First-principles data

## PtSnS4 in P2/m
r²SCAN+rVV10 results
electron band mass: 0.51 m0